Simulation summary

compound; symmetry; theory; result
Rb2KPb2F7; C2/m; r2SCAN + SOC; "valence spin splitting 0.00 meV; valence spin splitting coefficient α 0.00 eV Å; conduction spin splitting 0.00 meV; conduction spin splitting coefficient α 0.00 eV Å"
Sr3Sc2TeO9; P-3m1; r2SCAN + SOC; "valence spin splitting 0.00 meV; valence spin splitting coefficient α 0.00 eV Å; conduction spin splitting 0.00 meV; conduction spin splitting coefficient α 0.00 eV Å"
β-Na2PO3F; -; r2SCAN + SOC; "valence spin splitting 0.00 meV; conduction spin splitting 0.00 meV"
CaMg3Br8; R-3m; r2SCAN + SOC; "valence spin splitting 0.00 meV; valence spin splitting coefficient α 0.00 eV Å; conduction spin splitting 0.00 meV; conduction spin splitting coefficient α 0.00 eV Å"
KNaTeBr6; P312; r2SCAN + SOC; "valence spin splitting 42 meV; valence spin splitting coefficient α 0.18 eV Å; conduction spin splitting 210 meV"
chalcopyrite magnesium silicon phosphide; -; r2SCAN + SOC; "valence spin splitting 0.00 meV; conduction spin splitting 0.00 meV"
C11H15N5OS2; P-1; r2SCAN + SOC; "valence spin splitting 0.00 meV; valence spin splitting coefficient α 0.00 eV Å; conduction spin splitting 0.00 meV; conduction spin splitting coefficient α 0.00 eV Å"
potassium cyanate (KOCN); Ima2; r2SCAN + SOC; "valence spin splitting 0.00 meV; conduction spin splitting 0.00 meV"
RhSbSe; Pca21; r2SCAN + SOC; "valence spin splitting 34 meV; conduction spin splitting 2 meV"
RhTaO4; P2/c; r2SCAN + SOC; "valence spin splitting 0.00 meV; valence spin splitting coefficient α 0.00 eV Å; conduction spin splitting 0.00 meV; conduction spin splitting coefficient α 0.00 eV Å"
Cs3TeO4F; P-43m; r2SCAN + SOC; "valence spin splitting 7 meV; conduction spin splitting 0.00 meV"
C14H12BClN2O2; C2/m; r2SCAN + SOC; "valence spin splitting 0.00 meV; valence spin splitting coefficient α 0.00 eV Å; conduction spin splitting 0.00 meV; conduction spin splitting coefficient α 0.00 eV Å"